cubic GaN (110) slab model (rock salt, Fm-3m, 9 cation layers, no substrate), nothing adsorbed on either face / r2SCAN+rVV10 (remark: not checked against measurements; it may have no barrier to the lower form; only metastable) / cation Bader charge averaged over cation layer 1 on both sides (layer 1 = outermost): 1.43 e / cation Bader charge averaged over cation layer 2 on both sides (layer 1 = outermost): 1.71 e / cation Bader charge averaged over cation layer 3 on both sides (layer 1 = outermost): 1.73 e / cation Bader charge averaged over cation layer 4 on both sides (layer 1 = outermost): 1.73 e / cation Bader charge averaged over cation layer 5 on both sides (layer 1 = outermost): 1.74 e
freestanding (211)-oriented antipolar Pbca HfO2 thin film with a thickness of 5 cation layers, indexing cell 10.0 Å × 5.2 Å × 5.0 Å, O-to-NH substitution density of 4 per 89 Å² per side / r2SCAN+rVV10 (remark: not checked against measurements) / cation Bader charge averaged over cation layer 1 on both sides (layer 1 = outermost): 2.59 e / cation Bader charge averaged over cation layer 2 on both sides (layer 1 = outermost): 2.66 e / cation Bader charge averaged over cation layer 3 on both sides (layer 1 = outermost): 2.66 e
unsupported ultrathin film of rutile-phase GeO2 (P42/mnm) consisting of 6 cation planes parallel to (101), lateral cell dimensions optimized, as-cut areas used, no adsorbates / r2SCAN+rVV10 (remark: not checked against measurements) / cation Bader charge averaged over cation layer 1 on both sides (layer 1 = outermost): 2.46 e / cation Bader charge averaged over cation layer 2 on both sides (layer 1 = outermost): 2.60 e / cation Bader charge averaged over cation layer 3 on both sides (layer 1 = outermost): 2.60 e